Simulation summary

* Ga_As substitutional defect near the Al2O3/In0.5Ga0.5As(001) interface (cation-terminated In0.5Ga0.5As face), cation-terminated In0.5Ga0.5As(001)/Al2O3, lower face, interface 2, 7.9 Å inside the In0.5Ga0.5As, 2 Ga + 2 In site coordination: TASK (remark: one site in one model; one charge is only metastable; not converged with the cell's size; the same calculation in HSE06 missed its lab check) E_t − E_v (+2/+1), In0.5Ga0.5As -0.53 eV